Formula & Symmetry & Method & Band center ε_5s − E$_{VBM}$ of occupied Te states [eV] & Number of electrons in occupied 5p states per Te atom & Band center ε_5p − E$_{VBM}$ of occupied Te states [eV] \\
\hline
Rb2NaPaTe4 & P2/m & r²SCAN+rVV10 & -9.81 & 4.7 & -1.39 \\